{"formula": "β-Si3N4(0001) with 6.0 NH2 and 6.0 NH per nm²", "case": "band of the wag of NH2 bonded to two Si (mixed with the twist of NH2 bonded to two Si; one mode per cell) at the reacting site after the step N-H* + MoCl5 → N-MoCl4* + HCl, 1.5 nm² cell", "xc": "PBEsol", "remark": "such values missed their lab check in r2SCAN+rVV10; the product may have lower forms", "harmonic frequency [cm^-1]": 1257}
{"formula": "alpha-quartz SiO2", "case": "defect pair of substitutional C on the Si site and substitutional C on the O site, charge +2, C1 symmetry, local vibrational mode: the 3rd highest of 4", "xc": "HSE06 at r2SCAN's lattice", "remark": "its lab check passed, but had no case like this", "harmonic vibrational frequency [cm^-1]": 1502}
{"formula": "bare Si(100), with buckled dimers (p(2×2))", "case": "band of the N-C stretch of CH3 bonded to N (mixed with the rock of CH3 bonded to N; N-C stretch of CH2 bonded to C and N; the higher in wavenumber of 2 such; one mode per cell) at the reacting site after the step Hf(NEtMe)4 → Hf(NEtMe)3* + NEtMe*, 1.2 nm² cell", "xc": "PBEsol", "remark": "the product may have lower forms", "harmonic frequency [cm^-1]": 1154}
{"formula": "monoclinic HfO2", "case": "defect pair of substitutional N on the O site and substitutional Mg on the Hf site, charge 0, at a 3-fold site of O, C1 symmetry, local vibrational mode: the only one, mainly a stretch of O-N", "xc": "r²SCAN", "remark": "its lab check passed, but had no case like this", "harmonic vibrational frequency [cm^-1]": 1031, "harmonic frequency ω with nitrogen-15 substituted for the defect's nitrogen-14 atom [cm^-1]": 1012, "harmonic LVM frequency with one ¹⁶O located 1.39 Å from the defect N replaced by ¹⁸O [cm^-1]": 1006}
{"formula": "H-saturated Si0.5Ge0.5(100)-(2×1) with one H per dimerized surface atom", "case": "band of the antisymmetric Hf-Cl stretch of Cl bonded to Hf (2 modes per cell) at the reacting site after the step Si-H* + HfCl4 → Si-HfCl3* + HCl, in-plane cell area of 1.2 nm²", "xc": "PBEsol", "remark": "one random arrangement of the alloy; the product may have lower forms", "intensity-weighted ⟨ν̃_harm⟩ [cm^-1]": 392}
{"formula": "4H-SiC", "case": "B interstitial defect, 4H polytype, charge +3, C3v symmetry, local vibrational mode: the 2nd highest of 2, 2-fold degenerate, in a phonon gap", "xc": "HSE06 at r2SCAN's lattice", "remark": "its lab check passed, but had no case like this", "harmonic vibrational frequency [cm^-1]": 658}
{"formula": "Ge(100)-(2×1):H with one H bonded to each Ge of every dimer", "case": "gain peak (mostly the umbrella of CH3 bonded to N; the higher in wavenumber of 2 such) in the infrared difference spectrum (after less before, reacting groups only, field normal to the surface, 20 cm-1 line width) of the step Ge-H* + SiMe3(NMe2) → Ge-NMe2* + SiHMe3, in-plane cell area of 1.3 nm²", "xc": "r2SCAN+rVV10", "remark": "the product may have lower forms", "harmonic frequency [cm^-1]": 1446}
{"formula": "α-Al2O3", "case": "defect pair of a H interstitial defect and substitutional C on the O site, charge 0, C1 symmetry, local vibrational mode: the highest of 2, mainly a stretch of C-H", "xc": "HSE06 at r2SCAN's lattice", "harmonic vibrational frequency [cm^-1]": 3158}
{"formula": "gaseous BClBr", "case": "name: bromochloroboron", "xc": "ωB97X-D3(BJ)", "harmonic frequency 1 of 3 (lowest to highest) [cm^-1]": 230, "harmonic frequency 2 of 3 (lowest to highest) [cm^-1]": 626, "harmonic frequency 3 of 3 (lowest to highest) [cm^-1]": 961}
{"formula": "AlN(10-10) with all Al on-top sites singly occupied by NH2 and all N on-top sites by H", "case": "band of the symmetric N-H stretch of NH2 bonded to Al and Hf (one mode per cell) at the reacting site after the step N-H* + HfCl4 → N-HfCl3* + HCl, in-plane cell area of 0.9 nm²", "xc": "rev-vdW-DF2", "remark": "the product may have lower forms", "harmonic frequency [cm^-1]": 3296}
{"formula": "α-GaN", "case": "defect pair of a H interstitial defect and substitutional P on the N site, charge -1, Cs symmetry, local vibrational mode: the 2nd highest of 3", "xc": "r²SCAN", "harmonic vibrational frequency [cm^-1]": 1366, "harmonic wavenumber with deuterium substituted for the hydrogen atom of the defect [cm^-1]": 996}